compound  symmetry  case  theory  work function [eV]
CoNiAs  F-43m  (110) surface, 7.6 Å film  WC  4.62